Computed values

PBEsol run on InBi (space group Fm-3m) finished: bulk modulus = 51 GPa
PBEsol run on RhPt5Ni4 (space group P4/mmm, #123) finished: bulk modulus = 255 GPa
MACE-MPA-0 (machine-learned potential) run on MnGaNO (space group Pca21) (remark: not the ground state) finished: bulk modulus = 136 GPa
PBEsol run on ZrCo2Al (space group Pm-3m, #221) finished: bulk modulus = 157 GPa
MACE-MPA-0 (machine-learned potential) run on GeCO4 (space group I-4, #82) finished: bulk modulus = 45 GPa
HSE06 run on ScRu2 (space group Fd-3m, #227) finished: bulk modulus = 211 GPa
r2SCAN run on GdKSe2 (space group R-3m, #166) finished: bulk modulus = 41 GPa
r2SCAN run on V2MoSi2 (space group P4/mbm, #127) finished: bulk modulus = 213 GPa
PET-OMat-S (machine-learned potential) run on Sr2TaPt4Si3 (space group P-4m2, #115) finished: bulk modulus = 118 GPa
r2SCAN run on Mg2ZrSnO6 (space group R3, #146) finished: bulk modulus = 172 GPa
PET-OMat-S (machine-learned potential) run on SrCaIr2Al6 (space group Amm2, #38) finished: bulk modulus = 75 GPa
PBEsol run on InSc3N4 (space group R3m, #160) finished: bulk modulus = 146 GPa